PBEsol predicts that a MnFeNi2(100) slab (I-4m2) (5.3 Å thin film) has a total magnetic moment per atom of 1.99 μB/atom.

SevenNet-0 (machine-learned potential) predicts that a sheet of La3LuTe12 has a heat of formation of -1.05 eV/atom.

r²SCAN+D4 gives a sheet of skippenite (Bi2Se2Te) (R-3m) (3 layers) a CBM depth below vacuum of 4.75 eV.

PBEsol gives an α-TeO2(001) slab (P4_12_12) (9.3 Å thin film) a specific surface energy of 0.63 J/m^2.

PET-MAD-S 1.6 (machine-learned potential) gives PtPdSi2 (Pmc21) a min. optical phonon freq. at Γ (imag. as negative) of 46.53 cm⁻¹.

HSE06 gives a (11-20) thin film of In2SbBi (around 7 Å thick, {110} surface in the parent cubic setting) a calculated lowest direct band-gap energy E_dir of 0.723 eV.

LDA predicts that the (100) surface of theta-Al2O3 (C2/m) (5.7 Å film) has a CBM depth below vacuum of 2.89 eV. Experiment gives Al2O3 (phase not stated) an electron affinity of 1 eV.

PBE+D3(BJ) gives a neutral Bi-on-Sb antisite (Bi_Sb) (site 3 of 3) in BiSb3Se6 (Cm) (30 atoms/cell) a calculated energy separation between the highest filled and lowest empty states of 0.137 eV.

r2SCAN predicts that an AgCuI2(11-20) slab (P3m1) (10.8 Å thin film) has a CBM depth below vacuum of 3.49 eV.

PBE+rVV10L predicts that a two-dimensional structure of MoReS2Te2 (Cm) (1-layer-thick film) (remark: doubtful: it includes the strain energy of another functional's geometry) has a heat of formation of -0.28 eV/atom.

PBEsol gives a Ge7C(11-20) slab (P3m1) (5.7 Å thin film) an electron work function of 4.61 eV.

LDA predicts that a neutral H interstitial in GeSi4C (Imm2) (30-atom cell) has a density of states within about 0.4 eV of the Fermi energy of 0.130 states/eV per atom.

HSE06+D3(BJ) gives the (010) surface of H-LaBO3 (P21/m) (10.3 Å film) a calculated bandgap energy of 5.51 eV.

PBE gives the neutral O vacancy (V_O) in Ge2N2O (Cm) (30 atoms/cell) an average nearest-neighbor outward relaxation at the defect site of -0.265 angstrom and a maximum change in position of a host atom of 0.294 angstrom.

SCAN gives a NbP(110) slab (I4_1md) (8.3 Å thin film) (remark: doubtful: it includes the strain energy of another functional's geometry) a specific surface energy of 2.28 J/m^2.

PBEsol predicts that the (10-10) surface of CsTaTe3 (P63/mmc) (13.8 Å film) has a density of states within about 0.2 eV of the Fermi energy of 0.382 states/eV per atom.